At the PBE level, ordered LiMg0.5Cd0.5 (#225) shows a calculated band-gap energy of 0.00 eV. At the LDA level, a two-dimensional crystal of C2CuN2S2 shows a calculated band-gap energy of 0.00 eV.